VSTe in P-6m2 by r2SCAN+D3(BJ) → average volume per atom 21.2 Å^3/atom
CoNiAgAl in Pmm2 by MS-B86bl → average volume per atom 13.2 Å^3/atom
TiZrTa2Ge2 in I4mm by HSE12s → average volume per atom 17.8 Å^3/atom
Ti2VSi2 in P4/mbm, uniaxially strained by -1% along [110] by DFT-HSE06 → average volume per atom 14.2 Å^3/atom
SrAs2Sc2O7 in R32 by r2SCAN+D3(BJ) → average volume per atom 17.6 Å^3/atom
Nb2WMo2 in I4/mmm by LAK → average volume per atom 17.3 Å^3/atom
Ga2AlAsSeS2 in Cm by DFT-PBEsol → average volume per atom 22.6 Å^3/atom
CaAl2P2 in R-3m by DFT-r2SCAN → average volume per atom 21.4 Å^3/atom
RuN2 in Pnnm, +3% uniaxial strain along [001] by SCAN → average volume per atom 9.1 Å^3/atom
GaAl3As2PSb in Pm by DFT-HSE06 → average volume per atom 23.8 Å^3/atom
YTlGeI6 in P312 by DFT-r2SCAN → average volume per atom 43.9 Å^3/atom
CaAsN in P2_1/m by SCAN+rVV10 → average volume per atom 18.2 Å^3/atom